First-principles data

1. amorphous SiO2 with 4.1 OH per nm², reaction O-[C4H12NSi]* + Mo(NtBu)2(NMe2)2 → O-Mo(NtBu)2(NMe2)* + [C4H12NSi]NMe2 (Mo(NtBu)2(NMe2)2 = bis(tert-butylimido)bis(dimethylamido)molybdenum) at a full inhibitor layer of bis(dimethylamino)dimethylsilane (bound by SiMe2(NMe2)2 + H* → SiC4H12N* + C2H7N; 2.1 per nm²), 1.45 nm² cell, gas at 10 Pa: transition-state theory on ωB97M-V//r²SCAN+rVV10 (remark: not checked against measurements; from a constrained structure, not a true saddle; one patch of a glass that a learned potential made; the slab has a lower form; with estimated vibrations) log10 of the rate constant of the reaction from the adsorbed state in s⁻¹ (250 °C) -9.4
2. bare W(110), reaction Hf(NMe2)4 → Hf(NMe2)3* + NMe2* (Hf(NMe2)4 = tetrakis(dimethylamido)hafnium) at a full inhibitor layer of hexamethyldisilazane (bound by SiMe3(NHSiMe3) → Si2C6H18N* + ½ H2; 2.0 per nm²), 1.48 nm² cell, gas at 10 Pa: transition-state theory on optB88-vdW//r²SCAN+rVV10 (remark: not checked against measurements; from a constrained structure, not a true saddle; the inhibitors move aside, over an unknown barrier; with estimated vibrations) log10 of the rate constant of the reaction from the adsorbed state in s⁻¹ (250 °C) -23.6
3. a-Si3N4 with 4.3 NH2/nm² and 4.3 NH/nm², reaction N-H* + Hf(NO3)4 → N-Hf(NO3)3* + HNO3 at a full inhibitor layer of acetylacetone (enol) (bound by Hacac + NH2* → C5H7O2* + NH3; 3.4 per nm²), 1.16 nm² cell, gas at 10 Pa: transition-state theory on HSE06-D3(BJ)//r²SCAN+rVV10 (remark: not checked against measurements; from a constrained structure, not a true saddle; its edge-sharing tetrahedra may be unusually reactive; one patch of a glass that a learned potential made; the slab has a lower form; with estimated vibrations) log10 of the rate constant of the reaction from the adsorbed state in s⁻¹ (250 °C) -39.5
4. amorphous HfO2 with 6.7 OH/nm², reaction O-[C6H11]* + HfCp(NMe2)3 → O-Hf(C5H5)(NMe2)2* + [C6H11]NMe2 (HfCp(NMe2)3 = (cyclopentadienyl)tris(dimethylamido)hafnium) at a full inhibitor layer of 3-hexyne (bound by hexyne + H* → C6H11*; 2.5 per nm²), 1.19 nm² cell, gas at 10 Pa: transition-state theory on ωB97M-V//r²SCAN+rVV10 (remark: not checked against measurements; a higher saddle may lie on the way; an unconfirmed saddle; one patch of a glass that a learned potential made; with estimated vibrations) log10 of the rate constant of the reaction from the adsorbed state in s⁻¹ (250 °C) -12.6
5. clean (110) facet of Mo, reaction Mo(CO)6 → Mo(CO)6* (between the inhibitors) at a full inhibitor layer of pyridine (bound by pyridine → C5H4N* + ½ H2; 4.6 per nm²), less one molecule per cell,, 1.54 nm² cell, gas at 10 Pa: transition-state theory on rev-vdW-DF2//r²SCAN+rVV10 (remark: not checked against measurements; from a constrained structure, not a true saddle; the top may be a constrained point on the way into the layer; with estimated vibrations) log10 of the rate constant of the reaction from the adsorbed state in s⁻¹ (250 °C) 9.4
6. amorphous Al2O3 with 7.2 OH/nm², reaction O-H* + MoOCl4 → O-MoOCl3* + HCl at a full inhibitor layer of butylphosphonic acid (bound by BuPO3H2 + OH* → PC4H10O3* + H2O; 5.4 per nm²), 1.11 nm² cell, gas at 10 Pa: transition-state theory on optB88-vdW//r²SCAN+rVV10 (remark: not checked against measurements; from a constrained structure, not a true saddle; one patch of a glass that a learned potential made; the reference layer relaxed to a lower form; the slab has a lower form; with estimated vibrations) log10 of the rate constant of the reaction from the adsorbed state in s⁻¹ (400 °C) -55.7
7. clean (0001) facet of Ru, reaction [C11H19O2]* + HfCp(NMe2)3 → NMe2* + [C11H19O2]Hf(C5H5)(NMe2)2* (HfCp(NMe2)3 = (cyclopentadienyl)tris(dimethylamido)hafnium) at a full inhibitor layer of 2,2,6,6-tetramethyl-3,5-heptanedione (enol) (bound by Hthd → C11H19O2* + ½ H2; 1.9 per nm²), 1.57 nm² cell, gas at 10 Pa: transition-state theory on optB88-vdW//r²SCAN+rVV10 (remark: not checked against measurements; from a constrained structure, not a true saddle; with estimated vibrations) log10 of the rate constant of the reaction from the adsorbed state in s⁻¹ (250 °C) -18.7
8. bare TiN(100) surface, reaction [C5H9O2]* + MoO2Cl2 → Cl* + [C5H9O2]MoO2Cl* at a full inhibitor layer of pivalic acid (bound by tBuCOOH → C5H9O2* + ½ H2; 3.9 per nm²), less one molecule per cell,, 1.78 nm² cell, gas at 10 Pa: transition-state theory on rev-vdW-DF2//r²SCAN+rVV10 (remark: not checked against measurements; a higher saddle may lie on the way; an unconfirmed saddle; other bonds change too; the adsorbed precursor is ionized, so this holds only at about one per cell; with estimated vibrations) log10 of the rate constant of the reaction from the adsorbed state in s⁻¹ (400 °C) -6.1